First-principles data

compound, symmetry, case, method, remark, result, observed
monoclinic ordered Cs₀.₂₅Rb₀.₇₅I₂, Cm, -, DFT-r2SCAN, -, theoretical smallest direct gap 1.771 eV, -
rhombohedral potassium sodium mercury arsenide (K₂Na₂HgAs₂), R3̄m, -, evGW@r2SCAN, -, theoretical smallest direct gap 2.002 eV, -
hexagonal intermetallic MoNi₂, P6/mmm, -, EAM (force field), without LO-TO splitting, highest zone-center phonon frequency 259 cm⁻¹, -
211 MAX phase vanadium aluminium carbide, -, -2% [112̄0] uniaxial strain, r2SCAN+D3(BJ)-ATM, -, volume 11.6 Å³ per atom, -
hexagonal intermetallic Sr₂CuGa₃, P6̄m2, -, SevenNet-0 (machine-learned potential), -, lowest optical phonon at the zone centre (negative if imaginary) 20.21 cm⁻¹, -
hexagonal vanadium zinc aluminum carbide (V₄ZnAlC₂), P6̄m2, -, DFT-r2SCAN, -, resistivity at 300 K 48.1 μΩ cm, -
tetragonal lanthanum scandium arsenide (LaScAs), P4/nmm, -, DFT-HSE06, without LO-TO splitting, highest zone-center phonon frequency 265 cm⁻¹, -
orthorhombic Hf₂ZrVZn₂Ga₂, C222, -, DFT-PBEsol, -, longitudinal speed of sound in a polycrystal 4.616 km/s; transverse speed of sound in a polycrystal 2.465 km/s; elastic Debye temperature 321.8 K, -
LiGaS2, I-42d, -, DFT (LDA), -, theoretical smallest direct gap 2.955 eV, LiGaS2 (Pna21): band gap = 4.15 eV
tetragonal magnesium nickel phosphide (MgNiP), P4/nmm, -, DFT-r2SCAN, -, lattice constant a 3.778 Å; lattice constant c 5.875 Å; density 4.514 g/cm³; mean distance to the nearest neighbour 2.409 Å, -
monoclinic MgZn₄Se₃Te₂, Cm, +2% (001) biaxial strain, DFT-r2SCAN, -, lattice constant a 14.11 Å; lattice constant b 4.266 Å; lattice constant c 10.22 Å; density 4.917 g/cm³; mean distance to the nearest neighbour 2.517 Å; shortest distance from Zn to its first shell of neighbours 2.464 Å, -
hexagonal barium tin telluride (BaSnTe), P6̄m2, -, DFT-r2SCAN, -, formation energy -0.83 eV per atom, -
orthorhombic iron monoboride, Cmcm, +1.2% (001) biaxial strain, r2SCAN+rVV10, -, theoretical band gap 0.00 eV, "unstrained FeB (Pnma): band gap = 0 eV (a metal, no gap)"
orthorhombic strontium platinum oxide (SrPt₃O₆), Cmmm, -, DFT-HSE06, -, theoretical smallest direct gap 0.885 eV, -
trigonal SrPtTeO₆, P312, -1.5% (0001) biaxial strain, DFT-HSE06, -, theoretical band gap 4.24 eV, -
hexagonal hafnium digermanide, P6₂22, in the TaGe₂ lattice, r2SCAN-L, -, density of states within about 0.2 eV of the Fermi level 0.347 states/eV per atom, -